Calculated properties

- GeO3Si (Pm-3m), fixed GeTiO3 cell: GGA-PBEsol photon energy at which the absorption coefficient reaches 10 μm⁻¹ 3.102 eV, power reflection coefficient at 589 nm 24.85 %, extinction coefficient κ (λ = 589 nm) 0.001, n(193 nm) 1.280, extinction coefficient κ (λ = 193 nm) 2.334
- AsK2Li4Sb (Pmm2), biaxial ε∥ = +2.25%, (001) plane: DD-r²SCANH photon energy at which the absorption coefficient reaches 10 μm⁻¹ 3.008 eV, power reflection coefficient at 589 nm 20.31 %, n(589 nm) 2.639, extinction coefficient κ (λ = 589 nm) 0.052, n(193 nm) 0.990, extinction coefficient κ (λ = 193 nm) 1.830
- As2S3 (P21/m): r²SCANh (remark: doubtful) photon energy at which the absorption coefficient reaches 10 μm⁻¹ 1.594 eV, n(589 nm) 4.815, extinction coefficient κ (λ = 589 nm) 2.333 [measured: As2S3 (amorphous): refractive index = 2.4 (infrared)]
- AgBC4N4 (P-43m), +0.8% biaxial strain in the (001) plane: r²SCAN+rVV10 photon energy at which the absorption coefficient reaches 10 μm⁻¹ 4.669 eV, power reflection coefficient at 589 nm 6.164 %, n(589 nm) 1.661, extinction coefficient κ (λ = 589 nm) 0.000, n(193 nm) 1.615, extinction coefficient κ (λ = 193 nm) 0.007
- BeS4Te2Zn5 (R3): HSE photon energy at which the absorption coefficient reaches 10 μm⁻¹ 4.077 eV, power reflection coefficient at 589 nm 18.82 %, n(589 nm) 2.532, extinction coefficient κ (λ = 589 nm) 0.002, n(193 nm) 2.760, extinction coefficient κ (λ = 193 nm) 1.900
- indium(III) sulfide (R-3m): HSE06+D3 photon energy at which the absorption coefficient reaches 10 μm⁻¹ 3.379 eV, power reflection coefficient at 589 nm 21.75 %, n(589 nm) 2.743, extinction coefficient κ (λ = 589 nm) 0.111, n(193 nm) 2.445, extinction coefficient κ (λ = 193 nm) 2.035 [measured: In2S3 (γ, P-3m1): refractive index = 3.06 (300 K, As-doped)]
- O4Rb3Re (Imm2), uniaxially strained by +1.2% along [001]: GGA-PBEsol photon energy at which the absorption coefficient reaches 10 μm⁻¹ 2.789 eV, power reflection coefficient at 589 nm 12.21 %, n(589 nm) 2.037, extinction coefficient κ (λ = 589 nm) 0.242, n(193 nm) 1.468, extinction coefficient κ (λ = 193 nm) 0.625
- Pd2S6Sn (C2/m): r²SCAN photon energy at which the absorption coefficient reaches 10 μm⁻¹ 1.239 eV, power reflection coefficient at 589 nm 50.15 %, n(589 nm) 4.196, extinction coefficient κ (λ = 589 nm) 2.582, n(193 nm) 2.017, extinction coefficient κ (λ = 193 nm) 1.224
- magnesia (P3m1), fixed ZnO cell: GGA-PBEsol photon energy at which the absorption coefficient reaches 10 μm⁻¹ 4.304 eV, power reflection coefficient at 589 nm 8.146 %, n(589 nm) 1.799, extinction coefficient κ (λ = 589 nm) 0.000, n(193 nm) 2.008, extinction coefficient κ (λ = 193 nm) 0.395 [measured: unstrained MgO (Fm-3m): refractive index = 1.737 (polycrystal, at 587.6 nm, hot-pressed)]
- LaMoN3 (Ama2): DD-r²SCANH photon energy at which the absorption coefficient reaches 10 μm⁻¹ 2.949 eV, power reflection coefficient at 589 nm 25.14 %, n(589 nm) 3.010, extinction coefficient κ (λ = 589 nm) 0.042, n(193 nm) 2.468, extinction coefficient κ (λ = 193 nm) 1.667
- C2N4Si (Pn-3m), (111)-plane biaxial strain: +3.6%, cell clamped out of plane: r²SCAN photon energy at which the absorption coefficient reaches 10 μm⁻¹ 4.774 eV, power reflection coefficient at 589 nm 6.591 %, n(589 nm) 1.691, extinction coefficient κ (λ = 589 nm) 0.000, n(193 nm) 1.233, extinction coefficient κ (λ = 193 nm) 1.245
- RbScGaF7 (Imma): GW (G₀W₀@r²SCAN) photon energy at which the absorption coefficient reaches 10 μm⁻¹ 10.01 eV, power reflection coefficient at 589 nm 3.232 %, n(589 nm) 1.438, extinction coefficient κ (λ = 589 nm) 0.000, n(193 nm) 1.504, extinction coefficient κ (λ = 193 nm) 0.000
- Ag2CaS2 (P-3m1): r²SCAN+rVV10 photon energy at which the absorption coefficient reaches 10 μm⁻¹ 3.250 eV, power reflection coefficient at 589 nm 21.86 %, n(589 nm) 2.734, extinction coefficient κ (λ = 589 nm) 0.232, n(193 nm) 2.131, extinction coefficient κ (λ = 193 nm) 1.689
- Ca2Ga2O5 (Ima2), uniaxially strained by -1.2% along [010]: r²SCAN photon energy at which the absorption coefficient reaches 10 μm⁻¹ 4.889 eV, power reflection coefficient at 589 nm 10.08 %, n(589 nm) 1.931, extinction coefficient κ (λ = 589 nm) 0.000, n(193 nm) 2.348, extinction coefficient κ (λ = 193 nm) 0.407
- Al2As3In4Sb3 (P-4m2): HSE photon energy at which the absorption coefficient reaches 10 μm⁻¹ 1.968 eV, power reflection coefficient at 589 nm 36.27 %, n(589 nm) 3.915, n(193 nm) 1.024, extinction coefficient κ (λ = 193 nm) 2.448
- Ba2ZnF6 (I4/mmm): DD-r²SCANH photon energy at which the absorption coefficient reaches 10 μm⁻¹ 10.99 eV, power reflection coefficient at 589 nm 3.707 %, n(589 nm) 1.477, extinction coefficient κ (λ = 589 nm) 0.000, n(193 nm) 1.534, extinction coefficient κ (λ = 193 nm) 0.000
- ZnTiO3 (Pnma), on the lattice of CdTiO3: GGA-PBEsol photon energy at which the absorption coefficient reaches 10 μm⁻¹ 2.490 eV, power reflection coefficient at 589 nm 27.08 %, n(589 nm) 3.170, extinction coefficient κ (λ = 589 nm) 0.001, n(193 nm) 1.816, extinction coefficient κ (λ = 193 nm) 1.286
- GeIn4O14Si3 (R-3m): r²SCAN photon energy at which the absorption coefficient reaches 10 μm⁻¹ 4.573 eV, power reflection coefficient at 589 nm 10.92 %, n(589 nm) 1.987, extinction coefficient κ (λ = 589 nm) 0.000, n(193 nm) 2.272, extinction coefficient κ (λ = 193 nm) 0.428
- CO2 (P42/mnm), at 2 GPa: DSH (remark: doubtful: the result may have an error that comes from the set-up or the analysis) photon energy at which the absorption coefficient reaches 10 μm⁻¹ 12.63 eV, power reflection coefficient at 589 nm 3.613 %, n(589 nm) 1.469, n(193 nm) 1.535 [measured: CO2 (solid, Pa-3) at ambient pressure: refractive index = 1.41 (at 589 nm)]
- cesium hexafluoroscandate (Fm-3m), fixed Rb3ScF6 cell: GGA-PBEsol photon energy at which the absorption coefficient reaches 10 μm⁻¹ 7.662 eV, power reflection coefficient at 589 nm 5.813 %, n(589 nm) 1.635, extinction coefficient κ (λ = 589 nm) 0.000, n(193 nm) 1.874, extinction coefficient κ (λ = 193 nm) 0.000
- O5SeSn (C2/c): HSE photon energy at which the absorption coefficient reaches 10 μm⁻¹ 5.192 eV, power reflection coefficient at 589 nm 8.218 %, n(589 nm) 1.804, extinction coefficient κ (λ = 589 nm) 0.000, n(193 nm) 1.956, extinction coefficient κ (λ = 193 nm) 0.444
- selenium(IV) oxide (Pmc21): DSH photon energy at which the absorption coefficient reaches 10 μm⁻¹ 6.862 eV, power reflection coefficient at 589 nm 9.925 %, n(589 nm) 1.920, extinction coefficient κ (λ = 589 nm) 0.000, n(193 nm) 2.513, extinction coefficient κ (λ = 193 nm) 0.000 [measured: SeO2 (P42/mbc): refractive index = 1.76 (at 589 nm)]
- AlGa3SSe3 (P3m1), under 4.5 GPa pressure: r²SCAN+D3(BJ) photon energy at which the absorption coefficient reaches 10 μm⁻¹ 3.180 eV, power reflection coefficient at 589 nm 25.39 %, n(589 nm) 3.031, extinction coefficient κ (λ = 589 nm) 0.038, n(193 nm) 2.108, extinction coefficient κ (λ = 193 nm) 2.439
- AuCl3 (P21/c), +1.5% shear strain between [001] and [010]: GW (G₀W₀@r²SCAN) photon energy at which the absorption coefficient reaches 10 μm⁻¹ 3.514 eV, power reflection coefficient at 589 nm 13.88 %, n(589 nm) 2.188, extinction coefficient κ (λ = 589 nm) 0.000, n(193 nm) 1.554, extinction coefficient κ (λ = 193 nm) 1.249
- AuO2Rh (R-3m), sheared by +3.6% between the [1-100] and [0001] axes: SCAN0 photon energy at which the absorption coefficient reaches 10 μm⁻¹ 3.462 eV, power reflection coefficient at 589 nm 25.88 %, n(589 nm) 3.071, extinction coefficient κ (λ = 589 nm) 0.000, n(193 nm) 2.360, extinction coefficient κ (λ = 193 nm) 2.266
- La2Ti2O5Se2 (I4/mmm): r²SCAN photon energy at which the absorption coefficient reaches 10 μm⁻¹ 2.483 eV, power reflection coefficient at 589 nm 24.56 %, n(589 nm) 2.955, extinction coefficient κ (λ = 589 nm) 0.156, n(193 nm) 2.308, extinction coefficient κ (λ = 193 nm) 1.545
- F6GeZr (Cmme): HSE photon energy at which the absorption coefficient reaches 10 μm⁻¹ 6.815 eV, power reflection coefficient at 589 nm 6.097 %, n(589 nm) 1.656, extinction coefficient κ (λ = 589 nm) 0.000, n(193 nm) 2.086, extinction coefficient κ (λ = 193 nm) 0.042
- silicon carbide (P3m1), sheared by +2.25% between the [11-20] and [0001] axes: r²SCAN photon energy at which the absorption coefficient reaches 10 μm⁻¹ 5.090 eV, power reflection coefficient at 589 nm 20.37 %, n(589 nm) 2.645, extinction coefficient κ (λ = 589 nm) 0.000, n(193 nm) 3.898, extinction coefficient κ (λ = 193 nm) 1.179 [measured: unstrained SiC (phase not stated): refractive index = 2.67 (at 589 nm)]
- O12PbSnSr8 (R-3): DD-r²SCANH photon energy at which the absorption coefficient reaches 10 μm⁻¹ 5.363 eV, power reflection coefficient at 589 nm 8.973 %, n(589 nm) 1.855, extinction coefficient κ (λ = 589 nm) 0.000, n(193 nm) 2.036, extinction coefficient κ (λ = 193 nm) 0.166
- B2Cu2S3Se (Pc): mBJ photon energy at which the absorption coefficient reaches 10 μm⁻¹ 3.187 eV, power reflection coefficient at 589 nm 24.14 %, n(589 nm) 2.932, extinction coefficient κ (λ = 589 nm) 0.000, n(193 nm) 2.600, extinction coefficient κ (λ = 193 nm) 0.928
- Sr2ZrPbO6 (P21/c): GGA-PBEsol photon energy at which the absorption coefficient reaches 10 μm⁻¹ 3.106 eV, power reflection coefficient at 589 nm 17.00 %, n(589 nm) 2.404, extinction coefficient κ (λ = 589 nm) 0.000, n(193 nm) 2.083, extinction coefficient κ (λ = 193 nm) 1.170
- CaS3Sn2 (P-3m1), under 3 GPa pressure: r²SCAN photon energy at which the absorption coefficient reaches 10 μm⁻¹ 1.985 eV, power reflection coefficient at 589 nm 38.68 %, n(589 nm) 4.203, extinction coefficient κ (λ = 589 nm) 0.587, n(193 nm) 1.140, extinction coefficient κ (λ = 193 nm) 2.130